We ran PBEsol+SOC on PdAg$_2$Zn$_2$ (R-3m) and found that its volume is 14.9 Å^3/atom.

We ran PET-OMAD-S (machine-learned potential) on potassium thiogallate (KGaS$_2$) (I-42d) and found that its volume is 24.8 Å^3/atom.

When Mg$_4$IrPtAl$_2$ (P-6m2) (+2% biaxial strain in the (0001) plane) is calculated with r²SCAN (remark: doubtful), the ΔE vs. the undeformed cell is 10.04 meV/atom.

When LiNi$_5$ (P-62m) is calculated with LAK (remark: doubtful: it includes the strain energy of another functional's geometry), the E$_f$ is 0.09 eV per atom.